compound	space group	system	method	calculated band-gap energy [eV]
VPdNi2Ge2 (vanadium palladium nickel germanide)	No. 99	at p = 10 GPa	MS-PBEl	0.00
BiS4Se2Y3	No. 6	-	MGGAC	2.51
LuCu4In	F-43m	+3.6% biaxial strain in the (001) plane	DFT-HSE06	0.00
ZnCdSn3O8	Cm	+1% uniaxial strain along [010]	DFT-HSE06	2.97
CsRbIn2I6 (cesium rubidium indium iodide)	No. 8	-	DSH	4.39
NiAs-type ScTe	P63/mmc	-1.5% uniaxial strain along [11-20]	TM	0.00
ZnNi4AlP	P4/mmm	-	HISS	0.00
AlGa2N2P	No. 44	biaxially strained by +0.8% in the (001) plane	r²SCAN0	2.05
B2MgS3Se	No. 8	(100) biaxial strain, ε_∥ = +2.25%, ε_⊥ = 0	mBJ	2.96
ordered HgSe0.75Te0.25	No. 25	at the lattice parameters of Cd4Se3Te	DFT-HSE06	0.00
MoGeSi	Cmmm	-	HISS+SOC	0.00
Br2Cl4InSc	No. 5	-	DFT (LDA)	2.88